amorphous InGaZnO4 (cooled at 270 K/ps), defect-free, quenched sample 5 by HSE06 ΔSCF on r2SCAN geometries (remark: such values missed their lab check; a learned potential made the glass) => change in the mean binding-energy difference O 1s less In 3d (relative to crystalline In2O3) 0.03 eV, change in the mean binding-energy difference O 1s less Ga 2p (relative to crystalline β-Ga2O3) -0.35 eV, change in the mean binding-energy difference O 1s less Zn 2p (relative to crystalline ZnO) -0.28 eV